First-principles data

CO<sub>2</sub> adsorbed on the Mo (321) facet was studied in rev-vdW-DF2 (remark: this method missed its lab check on binding energies), where its harmonic free energy of adsorption at 10 Pa (200 °C) equals -0.91 eV, its harmonic free energy of adsorption at 10 Pa (300 °C) equals -0.66 eV and its harmonic free energy of adsorption at 10 Pa (400 °C) equals -0.42 eV.